Calculated properties

crystal	symmetry	system	theory	remark	result
α-cristobalite SiO2(101) with 4.9 single silanols per nm²	-	reaction O-Cu(dmap)* + N2H4 → O-Cu(NHNH2)* + Hdmap (co-reactant's ligand exchange; following O-H* + Cu(dmap)2 → O-Cu(dmap)* + Hdmap; the grafted Cu is bonded to one O and one OH of the surface; dmap = 1-dimethylamino-2-propoxo), 1.63 nm² cell	r²SCAN+rVV10	not checked against measurements; the reference surface relaxed to a lower form	adsorption energy before reaction (negative if bound) -0.95 eV; reaction energy (from the separated reactants to the separated products) 1.01 eV; reaction energy (from the separated reactants to the separated products, at the best site found) 0.74 eV; reaction energy (from the separated reactants to the adsorbed products, before desorption) -0.07 eV; desorption energy of the gaseous product 1.09 eV
cyclo[CCHCHCHCH]* + O* → cyclo[CCCHCHCH]* + OH* on Rh(100)	-	-	RPBE//rev-vdW-DF2	-	activation barrier from the separately adsorbed reactants 1.17 eV
zinc-blende InP	F-43m	Sn on In's site next to a vacancy of P, charge 0, atom: In with 3 P at 2.59 to 2.71 Å and 1 In at 3.05 Å, 2.1 Å from the defect	r²SCAN	the vacancy's electrons may be shared out unevenly	Bader charge of In (ground state) 0.59 e; change in the Bader charge of In (from the perfect crystal) -0.23 e
Si	-	B$_\text{Si}$–Ga$_\text{Si}$ complex, total spin moment of 1 μB in the -1 charge state and 0 μB in the -2 charge state	HSE	the pair isn't bound at some charges	transition level above valence band (-1/-2) 0.42 eV; transition level below conduction band (-1/-2) 0.72 eV
a free-standing (0001) film of 7 cation layers cut from wurtzite (P63mc) GaN	-	2×2 cell, with 3 × (OH⁻ added on the positive face and H⁺ added on the negative face), doped with 1 Y for Ga per 35 Å² cell, dopants in the outermost cation layer at the polarization's positive face	one-shot HSE06 on r²SCAN+rVV10 orbitals and geometries	not checked against measurements	solution energy (taking up rock-salt YN and giving off wurtzite GaN) -1.659 eV per Y
alpha-quartz GeO$_{2}$	-	Y$_\text{Ge}$–H$_\text{i}$ complex, charge 0, atom: O with 1 Ge at 1.71 Å and 1 Y at 2.07 Å, 2.1 Å from the defect	r²SCAN	-	Bader charge of O (ground state) -1.31 e; change in the Bader charge of O (from the perfect crystal) -0.05 e
HF$_{2}$⁻-induced Si–Si bond breaking in water at a Si(OH)$_{2}$-Si edge position of the H-passivated Si10 cage mimicking Si(100)	-	plus 3 explicit H2O, etchant conc. 1 M, proceeding associatively on a path other than the lowest found	ωB97M-V/C-PCM//B3LYP-D4	this method missed its lab check	Gibbs energy barrier at 25 °C (largest rise from the reactants or any minimum reached first) 66.4 kJ/mol
monoclinic ZrO$_{2}$, space group P21/c, with Sn substituted on 6.25% of the cation sublattice	-	epitaxially strained to the (111) plane of the polar phase at +2% biaxial strain, in its own lowest-energy orientation, single Zr$_{30}$Sn$_{2}$O$_{64}$ SQS	r²SCAN+rVV10	-	volume per cation site 33.93 Å³; mean in-plane stress (positive if tensile) -1.7 GPa
Al(N(CH$_{3}$)$_{2}$)3* on Al-terminated NiAl(100)	-	-	rev-vdW-DF2	this method missed its lab check	adsorption energy (negative if bound) -3.40 eV; formation energy (against Al(s), CH4(g), NH3(g) and H2(g)) 1.57 eV
initially clean W(110) carrying 14.2 F per square nanometre	-	one impact of a neutral 15 eV Ar atom, incident along the normal, aimed at a point 0.1 Å from the middle of the widest gap between the top atoms, on a line that passes 1.92 Å from F 1.6 Å above the top and 1.74 Å from F 1.2 Å above the top, slab at 0 K, depths below the host's highest atom, negative above it	r²SCAN molecular dynamics	one trajectory, not a mean	distance from the projectile to its nearest atom (at 55.1 fs) 2.30 Å; distance from the projectile to its nearest atom (at 69.2 fs) 2.36 Å; distance from the projectile to its nearest atom (at 82.9 fs) 2.63 Å; distance from the projectile to its nearest atom (at 96.1 fs) 2.96 Å; distance from the projectile to its nearest atom (at 109.1 fs) 3.31 Å
amino-functionalized (001) facet of monoclinic-phase HfO$_{2}$, carrying 3.8 NH$_{2}$ bridges and 3.8 OH bridges per nm²	-	O atom (bonded to 2 H, and to Hf of the surface; donating an H bond to O) of intact adsorbed H2O, surface coverage 0.95 nm⁻²	PBEsol ΔSCF on r²SCAN+rVV10 geometries	not checked against measurements; the surface is metastable, as it has a lower form; at best metastable, as a reacted form is lower	core-level O 1s binding-energy shift (relative to O bonded to 2 H in gaseous H2O) -1.39 eV
Si vacancy with added 2 H near the interface of SiO2 on the polar faces of 4H-SiC	-	depth 0.7 Å in the 4H-SiC, SiO$_{2}$ on Si-face (0001), interface 1	r²SCAN	one site in one model; one charge is only metastable; the passivant doesn't stay bonded at the defect; the defect moves or rebonds away from this site; includes a wider rearrangement of the stack; its depth differs with its charge; a broken-symmetry spin state; the same calculation in HSE06 missed its lab check	transition level above valence band of 4H-SiC (+4/0) -0.33 eV; transition level above valence band of 4H-SiC (+2/0) -1.05 eV
amorphous mixed oxide of indium, gallium and zinc in the atomic proportions 3:1:1	-	In atom (bonded to 5 O; 3.84 Å from the defect) at an O vacancy (charge +2; the missing O was bonded to 3 In; nearest metals In at 2.2 Å, In at 2.5 Å, In at 3.1 Å, Ga at 3.5 Å and In at 3.5 Å)	r²SCAN	not checked against measurements; a learned potential made the glass; without the cell's charged background, about 0.2 eV higher per unit of positive charge; with the core hole its sign may differ	initial-state In 1s binding-energy shift (relative to its element's mean in the defect-free film) 0.22 eV; initial-state In 1s binding-energy shift (relative to the same atom without the defect) 0.20 eV
Ge	Fd$\bar{3}$m	ordered alloy formed by replacing 1 out of every 16 Ge atoms with Ti, charge-neutral Ge$_{15}$Ti cell with F$\bar{4}$3m symmetry, sheared on the (111) plane in the [11$\bar{2}$] direction, remaining stresses relaxed to zero	r²SCAN	-	volume change (at 1.4% shear strain) 0.0 %; volume change (at 3.5% shear strain) 0.0 %; volume change (at 7% shear strain) -0.1 %; volume change (at 10.5% shear strain) -0.2 %; volume change (at 14% shear strain) -0.4 %; volume change (at 17.5% shear strain) -0.6 %
amorphous oxide of Ga and Zn in the atomic ratio 1:1	-	O atom (neighbours Ga at 1.81 Å (which has 4 O), Zn at 1.90 Å (4 O), Zn at 1.99 Å (4 O)), undefected host, quenched structure no. 6, broadening width 1 eV, energies corrected to reproduce the experimental peak in ZnO	r²SCAN with half a core hole	not checked against measurements; a learned potential made the glass	peak cross-section of the O K-edge absorption (the only peak) 1.43 Mb
wurtzite AlN	P63mc	Mg on Al's site next to Si on Al's site, charge +1, C1 symmetry, atom: the defect's Si, with 4 N as neighbours	HSE06 at r²SCAN's lattice	-	single-atom (Einstein) wavenumber (stiffest axis, with all other atoms held) 588 cm-1
amorphous In-Zn oxide (In:Zn = 5:1)	-	O atom (neighbours In at 2.10 Å (which has 6 O), In at 2.15 Å (5 O), In at 2.29 Å (5 O), In at 2.42 Å (6 O)), defect-free, quenched sample 5, 1 eV broadening, energy scale calibrated to ZnO's measured peak	r²SCAN with half a core hole	such values missed their lab check; a learned potential made the glass	onset of the O K-edge absorption (where the cross-section reaches 0.25 Mb) 531.17 eV; centroid of the O K-edge absorption (over 528 to 548 eV) 538.11 eV; peak energy of the O K-edge absorption (1st of 4 peaks) 533.5 eV; peak energy of the O K-edge absorption (2nd of 4 peaks) 539.4 eV; peak energy of the O K-edge absorption (3rd of 4 peaks) 541.1 eV; peak energy of the O K-edge absorption (4th of 4 peaks) 546.2 eV
gas-phase ion-pair formation e⁻ + Si(NMe2)(OMe) → Si(OMe)⁻ + NMe2⁺ (rearranged) + e⁻	-	-	ωB97M-V//ωB97X-D3(BJ)	not checked against measurements	thermochemical threshold energy at 0 K 9.39 eV
one Ni adatom on the S-terminated face of free-standing Janus MoSSe monolayer (2H phase)	-	-	HSE	such sites, shapes and spins missed their lab check	height of the Ni atom above the sheet's outer atomic plane (charge 0) 0.96 Å; Bader charge of the Ni atom (charge 0) 0.32 e
magnesium and silicon co-doped AlN, hexagonal BN-like polymorph with planarity enforced, 16.7% and 16.7% of cation sites respectively	-	wz (0001) in-plane lattice, ε$_{∥}$ = -1%, 1 SQS, Al$_{32}$Mg$_{8}$Si$_{8}$N$_{48}$	DFT-LDA	not checked against measurements	lattice constant a 3.069 Å; lattice constant c 4.454 Å
Ru$_{2}$Al$_{3}$	I4/mmm	manganese diffusion via vacancies, occupying the Ru lattice site, associated with a missing Ru atom	r²SCAN	-	magnetic moment of Mn (at the transition state) 3.43 μB; relaxation volume (at the transition state) 6.6 Å³; shortest Mn-Al distance (at the transition state) 2.65 Å; shortest Mn-Ru distance (at the transition state) 2.88 Å
breaking of the Si–O bond in the SiO$_{2}$ model compound Si(OSiH$_{3}$)$_{2}$(OH)-OH by the HO$_{2}$⁻ ion (its O–O bond remaining unbroken) under aqueous conditions	-	explicit solvation by 3 further H2O, 1 mol dm⁻³ etchant, by an associative mechanism	LC-ωPBE-D3(BJ)/SMD//B3LYP-D4	this method missed its lab check; in ωB97M-V/SMD it lies below a neighboring minimum, so is no barrier from that side	Gibbs energy of the second transition state relative to the separated reactants (H transfer, 25 °C) 39.9 kJ/mol
clean (110) face of InSb	-	reaction AsH3(g) → AsH2* + H* (dissociative adsorption; AsH2 goes to the In atom and H to the Sb atom) at two bonded surface atoms (bare In and bare Sb), in-plane supercell area 1.80 nm²	r²SCAN+rVV10	-	As-In distance at the transition state (a bond that the reaction forms) 2.80 Å; H-Sb distance at the transition state (a bond that the reaction forms) 2.06 Å; As-H distance at the transition state (a bond that the reaction breaks) 2.10 Å; lower bound on the transition state's imaginary frequency 690 cm-1
thermal ALD of Mo on Mo(110) from Mo(PhMe)2, then O2, then CH3OH	-	doses: 10 Pa for 2 s then 100 Pa for 10 s then 100 Pa for 10 s, with 5 s purges	a mean-field microkinetic model on rev-vdW-DF2 (worse than guessing on published processes)	this model missed its lab check; depends on steps whose barriers are unknown; the model has no sink for the precursor's carbon, so any that stays limits growth; saturation is unsure, as dense layers rebuild the surface; rests on which adsorbates are assumed to crowd each other; the precursor may go on decomposing, so the real window may end far lower; the film may be impure	lowest temperature of the ALD window (scanned from 50 to 400 °C) 125 °C
[WO$_{2}$(H$_{2}$SiO$_{4}$)(H$_{3}$SiO$_{4}$)(OH)(H$_{2}$O)]2- (solvent: water)	-	octahedral, singlet, ligand bound by 2 O, protonated at O ×5; ligand, in any protonation state: silicate	B3LYP-D4/C-PCM with 12 explicit outer waters	-	mean bond length from W to the ligand's O 1.987 Å; mean bond length from W to oxo 1.757 Å; mean bond length from W to hydroxide 2.021 Å; mean bond length from W to water 2.354 Å; number of hydrogen bonds donated to the outer waters 4; number of hydrogen bonds accepted from the outer waters 10
zinc-blende GaP	F-43m	S on P's site next to a vacancy of Ga, in its lowest form at each charge	HSE	not checked against measurements	relaxation volume (charge -1, Fermi level at the valence band top) -9.3 Å³; relaxation volume (charge -1, Fermi level at the conduction band bottom) -6.1 Å³; slope of the formation energy with tensile biaxial strain in the (001) plane (charge -1, Fermi level at the valence band top, minimum over orientations) 37 meV/%; slope of the formation energy with tensile biaxial strain in the (001) plane (charge -1, Fermi level at the valence band top, maximum over orientations) 69 meV/%; slope of the formation energy with tensile strain under uniaxial stress along [110] (charge -1, Fermi level at the valence band top, minimum over orientations) 9 meV/%; slope of the formation energy with tensile strain under uniaxial stress along [110] (charge -1, Fermi level at the valence band top, maximum over orientations) 59 meV/%
amorphous oxide of In and Zn in the atomic ratio 2:1	-	In atom (bonded to 5 O; 3.17 Å from the defect) at interstitial H (charge -1; as a hydroxyl; nearest metals Zn at 2.5 Å, In at 2.5 Å, Zn at 2.5 Å, In at 2.9 Å and Zn at 3.1 Å)	LAK on r²SCAN geometries	such values missed their lab check, which had only other elements; a learned potential made the glass; it may ionize in a larger cell; metals trap two of the electrons, and in HSE06 such forms are almost never as stable as charge +1	quadrupole coupling C_Q of ¹¹⁵In 123 MHz
monoclinic Ga$_{2}$O$_{3}$	-	Bi$_\text{Ga}$, Ga site, CN = 6 (O), d$_{avg}$ = 2.00 Å, M = 1 μB (q = +1), 0 μB (q = 0)	HISS	-	mass-weighted displacement ΔQ between the charge states (+1/0) 1.91 amu^½ Å; largest displacement of an atom between the charge states (+1/0) 0.14 Å
rutile TiO2	P42/mnm	Ni on Ti's site, charge -2, spin 1, about D2h symmetry, nucleus: O with 2 Ti at 1.87 Å and 1 Ni at 2.04 Å, 2.04 Å from the atom with the most spin, mean of 2 alike	r²SCAN on HSE06 geometries	-	quadrupole coupling eQVzz/h of ¹⁷O -2.04 MHz; net spin on the atom (in its Voronoi cell) 0.027 electrons
amorphous mixed oxide of indium, gallium and zinc in the atomic proportions 2:3:1	-	In atom (bonded to 5 O at 2.08 to 2.18 Å), pristine structure from quench run 7	HSE06 on r²SCAN geometries	such values missed their lab check, which had only other elements; a learned potential made the glass	quadrupole coupling C_Q of ¹¹⁵In 263 MHz
(0001) surface of β-Si$_{3}$N$_{4}$ covered with NH$_{2}$ (6.0 nm⁻²) and NH (6.0 nm⁻²)	-	reaction N-H* + InCl3 → N-InCl2* + HCl (first ligand exchange), A$_{cell}$ = 1.50 nm²	r²SCAN+rVV10	-	highest occupied level of the slab (before the step, relative to vacuum) -4.24 eV; lowest unoccupied level of the slab (before the step, relative to vacuum) -0.54 eV; highest occupied level of the slab (after the step, with any gaseous product gone, relative to vacuum) -5.58 eV; lowest unoccupied level of the slab (after the step, with any gaseous product gone, relative to vacuum) -2.02 eV
gas-phase protolysis Ti(N(CH3)2)2Cl2 + N2H4 → Ti(N(CH3)2)2(NH2NH)Cl + HCl	-	-	r²SCAN-D4 on a saddle from the learned potential OrbMol-v2	not checked against measurements; DFT didn't confirm this saddle	transition-state electronic energy relative to the separated reactants (singlet path, step 2 of 2) 14.7 kJ/mol